Computed values

Formula  Symmetry  System  lab value  Functional  Result
Ti4NbN4  I4/m  -  -  r2SCAN  redness a* less yellowness b* -9.1
LaBO₃  R3̄c  -  LaBO3 (high-temperature monoclinic, P21/m): density 5.12 g/cm³ (X-ray density)  r2SCAN  density 4.70 g/cm³; energy above competing phases 66 meV/atom; cohesive energy 6.98 eV/atom
InScO₃  P6₃cm  -  -  a learned potential, harmonic, on a structure that the potential relaxed and DFT didn't  lowest optical phonon at Γ (negative if imaginary) by a learned potential 74 cm⁻¹; highest phonon at Γ without the LO shift by a learned potential 701 cm⁻¹; lowest phonon among the waves that double the cell (negative if imaginary) by a learned potential 49 cm⁻¹; most imaginary phonon (negative, or 0 if there is none) by a learned potential 0 cm⁻¹; top of the phonon spectrum by a learned potential 746 cm⁻¹; mean phonon frequency by a learned potential 352 cm⁻¹
Sn₃MgLa₂Sr₂O₁₂  P1  temperature: 300, mass of: Sn, mass: 47.9  -  Boltzmann equation in r2SCAN, with Sn's mass set to 47.9  mean lattice thermal conductivity at 300 K by the Boltzmann equation in r2SCAN, with one element's mass changed 4.18 W/(m K); lattice thermal conductivity in its best direction at 300 K by the Boltzmann equation in r2SCAN, with one element's mass changed 4.39 W/(m K); lattice thermal conductivity in its worst direction at 300 K by the Boltzmann equation in r2SCAN, with one element's mass changed 3.87 W/(m K); ratio of the best direction's lattice thermal conductivity to the worst's at 300 K by the Boltzmann equation in r2SCAN, with one element's mass changed 1.14; mean lattice thermal conductivity with one isotope of each element at 300 K by the Boltzmann equation in r2SCAN, with one element's mass changed 4.19 W/(m K); mean width of the phonons, as a share of their frequency, at 300 K by the Boltzmann equation in r2SCAN, with one element's mass changed 2.68 %
VLi₄O₄F  P2₁  carriers: both  -  HSE06  mean mass of the heavier carrier in HSE06 15.41 mₑ
Ga₃Pd₂La₅  Cmcm  -  -  r2SCAN  volume 26 Å³/atom
NdGeSi  Imma  -  -  phonons alone in r2SCAN, at 300 K  mean free path of electrons at 300 K in r2SCAN 6.2 nm
Mg₂₄Tb₅  I4̄3m  -  -  r2SCAN  density 3.23 g/cm³; energy above competing phases 12 meV/atom; states at Fermi level 0.60 per eV per atom
Al₂Ca₃O₆  R3̄m  -  -  HSE06  computed band gap 4.7 eV
LaAuSn  P63mc  -  -  r2SCAN+rVV10  energy of formation -1.0 eV/atom
CdAg₆Li  P4/mmm  -  -  r2SCAN  volume 17 Å³/atom
Al₂Au₄Ca  I4/mmm  -  -  r2SCAN, from the Fermi surface  mean plasma frequency 5.64 eV